[DFT (PBEsol)] hexagonal Cu1 In1 Zr1 (P63mc, no. 186): formation enthalpy = -0.28 eV atom⁻¹
[r2SCAN meta-GGA] hexagonal Ga1 Ni2 Sb1 (P-6m2, no. 187), cell parameters taken from Ni2SnSb: in-plane ρ0 × λ (⊥ c) = 7.318 10⁻¹⁶ Ω m², bulk resistivity × MFP, c direction = 17.09 10⁻¹⁶ Ω m²
[SevenNet-l3i5 (machine-learned potential)] cubic Mg1 Pd1 Pt1 Sn1 (F-43m, no. 216): atomic volume = 17.2 A^3/atom
[DFT (PBEsol)] orthorhombic Al1 Cu1 Ni2 (Pmmm, no. 47): transverse sound velocity vt of the polycrystalline aggregate = 3.059 km s⁻¹, θD from elastic constants = 455.9 K